First-principles data

## monoclinic ZnMnCd2Se4 (Cm, monoclinic)
PBE results
atomic volume: 27.1 Å^3/atom

## orthorhombic AlB3N2P2 (Pmm2, orthorhombic)
MACE-MPA-0+D3(BJ) (machine-learned potential) results
atomic volume: 13.2 Å^3/atom

## BaFCl (F-43m)
LDA (VWN) results
calculated minimum direct band gap: 5.857 eV

## trigonal InSc5N6 (P-3m1, trigonal)
PBEsol results
calculated band gap E_g: 0.21 eV

## rhombohedral Cu2O (R-3m, rhombohedral)
GW (G₀W₀@PBE) results
calculated band gap E_g: 2.16 eV
experimental value: Cu2O (phase not stated): band gap 2.17 eV (single crystal, 4 to 77 K, series limit from empirical fit to n = 2 to 7 lines, at a temperature between 4 and 77 K, exciton absorption series limit)

## cubic BaTiO3 (Pm-3m), +2.25% shear strain between [110] and [001]
PBE results
calculated minimum direct band gap: 1.818 eV
experimental value: unstrained BaTiO3 (Pm-3m): band gap 3.41 eV (thermal gap from high-temperature equilibrium conductivity (above 600 C), conductivity minimum vs PO2)

## monoclinic AlGaB2N4 (Cm, monoclinic)
PBEsol results
calculated band gap E_g: 3.90 eV

## tetragonal Cu3Ir (I4/mmm, tetragonal)
PBEsol results
calculated density: 13.06 g/cm3
mean NN distance: 2.574 Å
unit cell dimension a: 3.674 Å
lattice constant c: 7.210 Å
average distance from the Ir site to its 12 nearest neighbors: 2.582 Å